Computed values

[RPBE//rev-vdW-DF2] dissociation of adsorbed Ru(PF3) into adsorbed Ru and adsorbed PF3 on the Ru(0001) surface at an initial oxygen coverage of 9.8 atoms/nm², slab cell with a surface area of 1.02 nm² (remark: this method puts whole depositions too far uphill; the layer rearranges into a higher form than its reference, and a lower one may exist): reaction energy E_rxn, non-interacting separate adsorbates = 0.43 eV